Calculated properties

According to HSE06 hybrid DFT, a neutral In-on-As antisite (InAs) (site 1 of 5) in monoclinic In₂Ga₂BAs₅ (Cm, No. 8) (50-site supercell, all Δμ = 0 relative to the elemental phases) (remark: doubtful: it includes the strain energy of another functional's geometry) has a formation energy of 1.95 eV.

At the PET-OMat-S (machine-learned potential) level, a neutral missing S atom (VS) (site 2 of 5) in monoclinic CdZn₄S₅ (Cm, No. 8) (30-site supercell, all Δμ = 0 relative to the elemental phases) shows a formation energy of 3.05 eV.

At the r2SCAN+SOC level, a neutral Te self-interstitial (Teᵢ) in rhombohedral La₈P₃NTe₄ (R3̄m, No. 166) (32-site supercell, all Δμ = 0 relative to the elemental phases) (remark: doubtful: it includes the strain energy of another functional's geometry) shows a formation energy of -1.46 eV.

At the r2SCAN+rVV10 level, a neutral missing Mn atom (VMn) (next to 3 Al, 6 Mn and 3 Ta) in trigonal Ta₂CrMn₈Al (P3m1, No. 156) (36-site supercell, all Δμ = 0 relative to the elemental phases) (remark: doubtful) shows a formation energy of 1.84 eV.

According to SOGGA, a neutral Ca self-interstitial (Caᵢ) in rhombohedral SrCaNI (R3m, No. 160) (28-site supercell, all Δμ = 0 relative to the elemental phases) (remark: doubtful: it includes the strain energy of another functional's geometry) has a formation energy of 3.45 eV.

According to PET-OMat-S (machine-learned potential), a neutral Ti-on-Zn antisite in Zn2TiO4 (Fd-3m) (28-atom cell, from the pure elements) has a formation energy of -2.08 eV.

At the GGA-PBEsol level, a neutral missing Cu atom (VCu) in tetragonal CrCuAl (P4/nmm, No. 129) (24-site supercell, all Δμ = 0 relative to the elemental phases) shows a formation energy of 0.91 eV.

According to r2SCAN+SOC, a neutral missing Cu atom (VCu) in cubic LaCu₄In (F4̄3m, No. 216) (24-site supercell, all Δμ = 0 relative to the elemental phases) has a formation energy of 0.87 eV.